Calculations on monoclinic MoRu₂Si₃Zr₃ [Cm] with DFT (LDA) yield an electronic density of states near the Fermi level (within about 0.4 eV) of 0.398 states/eV per atom.
Calculations on a neutral Al-on-Ti antisite in TiMo5Al2 [P-4m2] (32-atom cell, from the pure elements) with PET-OMat-S (machine-learned potential) yield an energy of formation of 0.75 eV.
With DFT-HSE06, we obtain for substitutional Bi on the Sc site (Bi_Sc) (12-fold site) in monoclinic AsSc₃Te [P2₁/m] (site fraction 1/18) an electronic density of states near the Fermi level (within about 0.4 eV) of 0.500 states/eV per atom.
Calculations on the (1 0 0) face of tetragonal Al₄Ir₃Rh [I4/mmm] (thickness t = 8.4 Å) with r2SCAN+SOC yield a work function Φ of 5.07 eV.
Calculations on hexagonal In₇Se₈V [P6̄m2] (two solute atoms near each other) with r2SCAN0 (remark: doubtful) yield a computed largest eigenvalue gap in the neighborhood of the Fermi level of 1.750 eV.
With DFT-PBEsol, we obtain for cubic Ag₂SnZr [Fm3̄m] a V/N of 19.2 Å3/atom.
Calculations on monoclinic HgIn₉Ti₄ [Pm] (two solute atoms near each other) with optPBE-vdW (remark: doubtful: the average over energy may be far from the value at the Fermi level itself, and can even change the other way) yield an electronic density of states near the Fermi level (within about 0.4 eV) of 0.736 states/eV per atom.
Calculations on Mg3CdZn2Te6 [Cm] with DFT-r2SCAN yield a computed band gap of 1.60 eV.
Calculations on the (1 1 0) face of tetragonal BrILi₂ [I4̄2d] (thickness t = 10.7 Å) with HSEsol yield a computed smallest valence-to-conduction band gap at the same k-point of 5.493 eV.
Calculations on orthorhombic GePt₂Sc [Cmcm] with rVV10 yield an electronic density of states near the Fermi level (within about 0.4 eV) of 0.316 states/eV per atom.
Calculations on tetragonal NiPdTl₁₂ [I4/mmm] with PBEsol+DMFT yield a maximum dynamically screened moment of a d shell in the paramagnetic state of 0.109 Bohr magnetons, a maximum instantaneous local moment of a d shell of 0.978 Bohr magnetons and a quasiparticle mass renormalization of 1.094.
With r2SCAN+rVV10, we obtain for neutral antisite Tl on the Cr sublattice (Tl_Cr) in rhombohedral BaCr₂O₈Tl₂ [R3̄m] (calculated in a cell of 26 atoms) (remark: doubtful) a net μ_spin per cell of 1 Bohr magnetons and a largest single-site spin moment (m_max) of 0.291 Bohr magnetons.